Calculated properties

- As1 N3 O2 Si4 (P1): B3LYP calculated Eg 4.87 eV
- Bi5 Ca2 In1 (I4/mmm): TM electronic density of states near the Fermi level (within about 0.4 eV) 0.500 states/eV per atom